We ran PBEsol on SnS2 (I41/amd) and found that its unit-cell parameter a is 7.326 Å and its c is 10.34 Å.
We ran r2SCAN on Cd₂OSe (Cmc2₁) and found that its unit-cell parameter a is 3.767 Å, its cell parameter along the b axis is 13.79 Å, its c is 6.261 Å, its density is 6.529 g/cm³, its nearest-neighbor distance averaged over all atoms is 2.311 Å and its closest atom–atom distance is 2.150 Å.